We ran rev-vdW-DF2 on Ru_Si in Ti5Si3(0001) (top surface layer, Si/Ti-terminated) and found that its perpendicular height of ruthenium measured from the outermost atoms of the clean surface is -0.10 Å, its displacement Δr of Ru from its nominal lattice site is 0.15 Å, its shortest d(Ru–Ti) is 2.40 Å, its net charge on ruthenium (Bader partitioning) is -1.40 e and its maximum atomic displacement d_max in the host is 0.32 Å.

When substitutional nickel on the barium site in rhombohedral barium titanium oxide (R3m, #160) is calculated with HSE06 (remark: this method missed its lab check), the most positive stable charge state is 2 e.

We ran r2SCAN on an O atom (neighbours Zn at 1.83 Å (which has 3 O), Zn at 1.95 Å (5 O), Zn at 1.97 Å (4 O); 2.78 Å from the defect) at interstitial H (charge -1; as H on metal; nearest metals In at 1.8 Å, In at 2.7 Å, Zn at 2.8 Å, Zn at 2.9 Å and Zn at 3.5 Å) in amorphous oxide with a metal composition of In:Ga:Zn = 2:1:1 (remark: not checked against measurements; a learned potential made the glass; usually not the lowest form at this charge; without the cell's charged background, about 0.2 eV higher per unit of positive charge; with the core hole its sign may differ) and found that its initial-state O 1s binding energy relative to the average for oxygen in the defect-free film is -0.62 eV and its O 1s BE shift (initial state only, same atom, defective minus pristine) is -0.58 eV.

We ran r2SCAN+rVV10//rev-vdW-DF2 on the reaction Co(EtCp)* → Co(cyclo[C(CHCH3)CHCHCHCH])* + H* on Co/Si-terminated CoSi2(110) (remark: this method puts whole depositions too far uphill; the surface itself rearranges) and found that its ΔEr (each adsorbed species calculated separately) is -0.12 eV.

When N on As's site next to a vacancy of As in zinc-blende GaAs (F-43m) (charge +3, Cs symmetry, local vibrational mode: the 2nd highest of 3) is calculated with PBEsol at r2SCAN's lattice, the harmonic vibrational frequency (64-site supercell, single k-point) is 443 1/cm.

When InGaZnO4 in the R3m structure with 11.1% Sr occupancy of the Zn positions (dopant density 1.4×10²¹ cm⁻³) (crystal with separate Ga and Zn layers, neutral dopants in a periodic supercell, undoped r2SCAN lattice parameters, without SOC) is calculated with TASK on r2SCAN geometries (remark: not checked against measurements), the host-core-aligned shift of the valence band maximum (VBM) with doping is -0.075 eV, the spectral weight retained by the valence band edge is 85 %, the projection of the VBM state onto Sr is 0.6 %, the doping-induced conduction band edge shift (aligned at the host cores) is 0.086 eV, the retained spectral weight at the conduction band minimum (CBM) is 95 % and the Sr contribution to the conduction band minimum is 0.4 %.

When substitutional gadolinium on the zinc site in ZnInGaO4 (IGZO) (R3m, #160) (ordered approximant, net defect charge +1 e) is calculated with r2SCAN, the d(Gd–O) to the closest O atom is 2.15 Å, the spring constant for stretching between gadolinium and the closest oxygen atom is 10.0 eV/Å², the distance from Gd to each of its 2nd to 4th closest O neighbours is 2.17 Å, the Gd–O stretching force constant for the 2nd to 4th nearest O atoms is 9.9 eV/Å², the Gd–O distance (5th nearest O atom) is 2.44 Å and the Gd–O stretching force constant for the 5th nearest O atom is 1.8 eV/Å².

When an O atom (bonded to 3 Ga; 3.56 Å from the defect) at interstitial H (charge -1; as a hydroxyl; nearest metals Ga at 2.4 Å, Ga at 2.5 Å, Ga at 2.5 Å, Ga at 2.7 Å and Ga at 2.8 Å) in indium gallium oxide (amorphous, 1 In per 5 Ga) is calculated with r2SCAN (remark: such values missed their lab check; a learned potential made the glass; metals trap two of the electrons, and in HSE06 such forms are almost never as stable as charge +1; the sign means little, as η is near 1), the ¹⁷O quadrupolar coupling constant C_Q is 4.76 MHz and the EFG asymmetry parameter η is 0.96.

We ran ωB97M-V/C-PCM//B3LYP-D4 on Sn-O bond breaking by H3PO4(aq) in SnO2 modeled as a SnF3-OSn(OH)3 cluster (with 3 extra explicit water molecules and 1 M etchant, route where the new group first attaches to the metal) (remark: this method missed its lab check; includes the metal's uptake of water; the metal may hold too few waters; forms with a further bridge, which can be much lower, were left out) and found that its free energy of the pre-reaction complex with respect to the isolated reactants at 25 °C is -153.3 kJ mol⁻¹, its Gibbs energy with respect to the infinitely separated reactants of the intermediate with the bond intact and a new group other than water coordinated to the metal at 25 °C is -190.6 kJ mol⁻¹ and its Gibbs free energy change from the separated reactants to the product complex at 25 °C is -162.5 kJ mol⁻¹.

We ran rev-vdW-DF2 on RuF2/RuAl(110) with mixed Al/Ru termination and found that its sum of net atomic Bader charges over the adsorbate is -1.21 e, its ΔΦ_ads at an area of 1.01 nm² per adsorbate is -0.04 eV and its upper end of the adsorbate's harmonic vibrational spectrum is 451 1/cm.

We ran r2SCAN on the nitrogen-nitrogen pair (N_O–N_O) in MgO (magnesia) (Fm-3m, #225) (charge +2, D2h symmetry, atom: one of the defect's two N, with 1 N and 4 Mg as neighbours) and found that its on-site force constant along the stiffest axis (all other atoms fixed) is 45.4 eV/Å², its middle eigenvalue of the on-site force-constant matrix with all other atoms held fixed is 18.9 eV/Å² and its on-site force constant along the softest direction (all other atoms fixed) is 7.68 eV/Å².

When the beryllium-hydrogen pair (Be_Al–H_i) in zinc-blende aluminium arsenide (charge 0, atom: As with 1 Be at 2.23 Å and 3 Al at 2.46 Å, 2.2 Å from the defect) is calculated with r2SCAN, the QTAIM atomic charge of As in the ground state is -2.02 e and the Δq_Bader(As) relative to the pristine bulk is -0.03 e.